| Compound | Space group | Method | Result |
|---|---|---|---|
| Hf2MoCr3 intermetallic | #166 | r²SCAN | electrons per atom (filled shells, Hf 5d) 3.0; band centre from the Fermi level (filled shells, Hf 5d) -1.76 eV; electrons per atom (filled shells, Mo 4d) 5.4; band centre from the Fermi level (filled shells, Mo 4d) -2.27 eV; electrons per atom (filled shells, Cr 3d) 5.1; band centre from the Fermi level (filled shells, Cr 3d) -1.76 eV |
| Ba4SrCa8 | R-3m | r²SCAN | electrons per atom (filled shells, Ba 5p) 6.0; band centre from the Fermi level (filled shells, Ba 5p) -14.45 eV |